Computed values

Q: What does r²SCAN on r²SCAN+rVV10 geometries give for a surface O atom (bonded to 4 Zn; 1.7 Å below the adsorbate-free surface's top heavy atom) beside reacted HCOOH (split into CHO2 (on Zn) and H (on O)) on fluorinated wurtzite ZnO(10-10), with 11.9 F per nm² (θ = 0.75 nm⁻²) (remark: the surface is metastable, as it has a lower form; other products may be lower)?
A: The ground-state q_Bader(O) is -1.24 e and the O Bader charge (core-hole state, incl. hole charge) is -0.78 e.